DFT results

r2SCAN meta-GGA predicts that hexagonal Ta5N6 (space group P63/mcm) has a modulus of rigidity (G) of 181 GPa and a Young modulus of 453 GPa.
r2SCAN, against HSE06's band edges gives H_i in monoclinic Lu2Zr2O7 (space group C2/m) a donor energy level below the bottom of the conduction band of 2.05 eV, an EA − EV of 3.77 eV, an ionization energy of the deepest defect level, measured from the nearer band edge of 2.05 eV and a defect formation energy of the +1 hydrogen interstitial at the valence band edge with respect to gaseous H2 of -2.30 eV.
r2SCANh predicts that PbY2Te4 (space group P2/m) has a theoretical minimum direct band gap of 1.96 eV, a theoretical electronic band gap Eg with SOC included of 1.45 eV, a crystal density of 5.90 g/cm³ and a formation energy with respect to competing phases of 29 meV per atom.
r2SCAN+rVV10 gives cubic Ca6HfO8 (space group Fm-3m) a ΔHf of -3.40 eV per atom.
HSE06 hybrid DFT gives orthorhombic BiInS (space group Pnma) a theoretical energy band gap of 1.02 eV.
r2SCAN meta-GGA gives the (010) orthorhombic Ca2HfO4 surface (space group Pbam) a surface energy γ of 1.32 J m-2.
r2SCAN meta-GGA predicts that the (10-1) triclinic CaMg8Hg3Se12 surface (space group P1) has a surface energy γ of 0.40 J m-2.
r2SCAN meta-GGA gives rhombohedral Sc8Ti9SnB36 (space group R-3m) a crystal density of 4.29 g/cm³, a formation energy with respect to competing phases of 48 meV per atom, a cohesive energy (E_coh) of 6.48 eV per atom and a density of states at the Fermi energy of 0.25 per eV per atom.
r2SCAN meta-GGA gives the (10-13) hexagonal Zr2TiN surface (space group P63/mmc) a work function of 3.90 eV.
r2SCAN, against HSE06's band edges gives Sc_Ti in cubic TiV2O7 (space group Pa-3) a donor energy level below the bottom of the conduction band of 2.54 eV, an EA − EV of 0.89 eV, an ionization energy of the deepest defect level, measured from the nearer band edge of 0.89 eV, a peak emission energy Eem of the defect of 2.13 eV and a classical capture barrier height in the configuration coordinate diagram of 1.46 eV.
r2SCAN+U, scaled to measurement gives rhombohedral MgCl4 (space group R-3m) an Eem(Mn²⁺) from r²SCAN+U of 1.89 eV.
r2SCAN+rVV10 gives the (113) tetragonal ordered Sn0.25Ge0.75 surface (space group P-4m2) a surface energy γ of 1.00 J m-2.
r2SCAN meta-GGA gives cubic Zr3GaC (space group Pm-3m) a ΔHf of -0.62 eV per atom.
r2SCAN meta-GGA gives cubic Co2RuSn (space group Fm-3m) a magnetic moment per atom of 1.27 μB per atom.
r2SCAN meta-GGA gives the (131) monoclinic Y3SnSe2 surface (space group C2/m) an adsorption energy of intact NH3 (r²SCAN) of -1.05 eV.
r2SCAN meta-GGA gives monoclinic Gd(CN2)Cl (space group P21/m) a ΔHf of -1.37 eV per atom.
r2SCAN meta-GGA gives U3Fe6Ge2 (space group Im-3m) a ΔHf of -0.15 eV per atom.
DD-RSH-CAM with spin-orbit coupling gives monoclinic In3AsTeSe2 (space group Cm) a theoretical excess of the smallest direct bandgap over the fundamental bandgap at the DD-RSH-CAM level of 0.00 eV.
DFT (PBEsol) gives monoclinic SrRh3P2 (space group C2/m) a modulus of rigidity (G) of 75 GPa and a Young modulus of 194 GPa.
r2SCAN+rVV10 gives the (101) tetragonal ZnSnBi2 surface (space group I-42d) a surface energy γ of 0.56 J m-2.
r2SCAN+rVV10 gives orthorhombic Cd3TeSe2 (space group Fdd2) a crystal density of 5.68 g/cm³, a formation energy with respect to competing phases of 8 meV per atom and a cohesive energy (E_coh) of 2.62 eV per atom.
r2SCAN meta-GGA gives the (211) tetragonal NdMn4Si2 surface (space group P42/mnm) a work function of 3.91 eV.
r2SCAN+rVV10 predicts that Bi3SbTe6 (space group P21/m) has a volume of 35.6 Å³/atom.
rev-vdW-DF2 predicts that BaPt (space group P63/mmc) has a magnetic moment per atom of 0.00 μB per atom.